DFT results

[r2SCAN] Zr2Mn in P-3m1: minimum Zr–Mn interatomic distance = 2.90 Å
[r2SCAN+rVV10] TeSe2 in R-3m: minimum Te–Se interatomic distance = 2.81 Å